We ran AM05 on orthorhombic ScHf₄Ti (Amm2, No. 38) (remark: doubtful: it includes the strain energy of another functional's geometry) and found that its ΔEf is 0.02 eV atom⁻¹.
We ran r²SCAN on Li2Cd2PAs (R3m) and found that its ΔEf is -0.59 eV atom⁻¹.
We ran PBEsol on LaPt2Cd2 (I4/mmm) and found that its ΔEf is -0.67 eV atom⁻¹.
We ran rVV10 on rhombohedral MgNbI₄ (R3̄m, No. 166) and found that its ΔEf is -0.90 eV atom⁻¹.